Crystal & Space group & System & Method & Remark & Result \\
\hline
TaMo$_{3}$Se$_{6}$Te$_{2}$ & P1 & - & DFT (r2SCAN) & - & N(E) within ~0.4 eV of E$_{F}$ 0.364 states/eV per atom \\
ZrSnS$_{4}$ & C2/m & nanosheet, 2L & HISS & - & E$_{vac}$ − E$_{CBM}$ 5.21 eV \\
MgAuSb & I-4m2 & Te substituting for Sb, under -2% of biaxial strain in the (001) plane, 1 in 8 & DFT-PBEsol & - & N(E) within ~0.4 eV of E$_{F}$ 0.230 states/eV per atom \\
SrNbNO$_{2}$ & I4cm & (100)-oriented surface, thickness t = 5.5 Å & hybrid DFT (HSE06) & - & mean distance to the closest neighbouring atom 1.990 Å; height difference between the highest and lowest nuclei in the film 4.648 Å; min. internuclear distance 1.821 Å \\
VB2F8 & C2/m & O substituting for F (site 3 of 3), 12.5% O & rMS-RPBEl & - & calculated largest E$_{g}$ near the Fermi energy 2.023 eV; calculated gap between the highest occupied and lowest unoccupied levels 1.468 eV \\
Ti$_{2}$IrGe$_{2}$ & C2/m & (100)-oriented surface, thickness t = 8.7 Å & hybrid DFT (HSE06) & - & N(E) within ~0.2 eV of E$_{F}$ 0.373 states/eV per atom \\
Ca5MnP4 & Cm & - & DFT (LDA) & not the ground state & largest local magnetic moment (spin contribution) 3.969 μB \\
ordered Zn$_{0.5}$Cd$_{0.5}$O$_{2}$ & P2$_{1}$/c & - & DFT-PBEsol & - & mass per unit volume 6.090 g/cm3; mean distance to the closest neighbouring atom 1.721 Å; unit cell dimension a 5.083 Å; lattice constant b 5.092 Å; cell parameter along the c axis 5.095 Å; β angle of the conventional unit cell 91.03 ° \\
Ba$_{2}$Au$_{3}$Ga$_{4}$Ge & P-4m2 & - & DFT (r2SCAN) & - & N(E) within ~0.4 eV of E$_{F}$ 0.467 states/eV per atom \\
Hf$_{3}$ZrSe$_{6}$Te$_{2}$ & P2/m & neutral interstitial H, 24-atom cell, chemical potentials of the pure elements & rVV10 & - & defect formation energy 0.78 eV \\
AgInSO & P2/m & - & GAM & - & mean atomic volume 19.1 Å³ per atom \\
BaNi$_{3}$Ga$_{2}$ & P-1 & Sr incorporated on the Ba sublattice, 1 out of 4 & DFT (r2SCAN) & - & N(E) within ~0.4 eV of E$_{F}$ 0.642 states/eV per atom \\